- copper (Cu): MACE-MPA-0 (machine-learned potential) shear modulus (Hill average) 45.76 GPa, Young's modulus (Hill average) 122.9 GPa, elastic constant C11 157.6 GPa, elastic constant C12 117.4 GPa, elastic constant C44 78.58 GPa, Poisson's ratio (Hill average) 0.343 [lab value: shear modulus = 48.3 GPa (293 K, isotropic aggregate), Young's modulus = 125 GPa (fcc, 298 K), C11 = 176.2 GPa (single crystal, extrapolated to 0 K), C12 = 121.4 GPa (A1, single crystal, 298 K, adiabatic), C44 = 75.3 GPa (cubic, single crystal, 298 K, adiabatic), Poisson's ratio = 0.34 (isotropic)]